Simulation summary

HSE06 run on Sn5W8O22 (P6_3/m) finished: electron Fermi-surface complexity factor calculated with the HSE06 hybrid functional = 2, HSE06 conduction-band effective mass in the light-mass direction = 3.70 m0, HSE06 electron effective mass along the heaviest direction = 9.86 m0, smallest HSE06 direct gap between the first and second conduction bands near the band edge = 0.00 eV, assured electron Fermi-surface complexity factor Nv*K* at the HSE06 level = 1.5, assured DOS mass md* for electrons from HSE06 = 5.12 m0
G0W0 with spin-orbit coupling run on SbS2 (P2_1) finished: calculated electronic band gap = 1.90 eV